Calculated properties

| compound | system | functional | remark | Sharvin-corrected specific resistance [fΩ m²] | average probability that an electron coming from the lower Mo is reflected [%] | average reflection probability of electrons arriving from the overlying LuSi [%] | area-normalised Landauer conductance, G/A [×10¹⁵ S/m²] |
|---|---|---|---|---|---|---|---|
| bcc Mo(110) / Lu-terminated CrB-type LuSi(010) junction | listed from the bottom up, matched at 9:4 surface cells, strained by up to 1.5%, each crystal's close-packed rows turned from the last one's by 19° | LAK + Landauer transport | the same calculation in r2SCAN missed its lab check on sharp joins of pure metals; an idealized interface | 4.51 | 86.4 | 50.9 | 0.1520 |